Calculated properties

[r²SCAN+rVV10] Li2Sn2Te3 [R-3m]: density = 5.33 g/cm³, cohesive energy = 3.15 eV/atom